Computed values

formula, space group, system, functional, remark, top zone-centre optical mode [cm^-1]
Pt3SnSb2, No. 63, -, MACE-MPA-0 (machine-learned potential), without LO-TO splitting, 175
FeCo2Pd, No. 123, -, PBEsol, without LO-TO splitting, 263
MnBi2O6, No. 162, -, PBEsol, not the ground state; without LO-TO splitting, 499
La4RhLi3, No. 25, -, PBEsol, without LO-TO splitting, 362
FeCo2Zn, Fm-3m, -, HISS, without LO-TO splitting, 258
Zr3NbIn2C2, P3m1, -, SevenNet-l3i5 (machine-learned potential), without LO-TO splitting, 570
LaGa2, No. 191, +2% uniaxial strain along [1-100], PBEsol, without LO-TO splitting, 242
PtCu3Al6, No. 156, -, PET-OMat-S (machine-learned potential), without LO-TO splitting, 353
Ir3Ni4, No. 12, -, PET-OMat-S (machine-learned potential), without LO-TO splitting, 250
Bi4As2S3, P-3m1, -, rVV10, without LO-TO splitting, 227
ErOs2, No. 227, -, PET-OMat-S (machine-learned potential), without LO-TO splitting, 219
Co3Pd2Si5, No. 123, -, PBEsol, without LO-TO splitting, 392
Fe4Pt3Pd, No. 47, -, MACE-MPA-0 (machine-learned potential), without LO-TO splitting, 201
Au2ZnGa3, Pn-3m, -, HSE06, without LO-TO splitting, 184
Ba2SrInO, P4/mmm, -, HSE06, without LO-TO splitting, 233
LiNaBi2Se4, No. 10, -, PET-OMat-S (machine-learned potential), without LO-TO splitting, 180
TiCrIrZn, F-43m, -, PBEsol, without LO-TO splitting, 271
Pb2Sn3O8, C2/m, -, SevenNet-l3i5 (machine-learned potential), without LO-TO splitting, 555
BAl4P4As, I-4, -, GFN1-xTB (tight binding), without LO-TO splitting, 509
WS2, -, two-dimensional (2D) nanosheet, WC, without LO-TO splitting, 435
Hg2Zn3S4Se, I-4m2, -, PBEsol, without LO-TO splitting, 300
V4W, No. 87, -, GAM, without LO-TO splitting, 268
Ca3NdPd4, No. 123, -, MACE-MPA-0 (machine-learned potential), without LO-TO splitting, 204
LaPdO4, P-1, -, PET-OMat-S (machine-learned potential), without LO-TO splitting, 857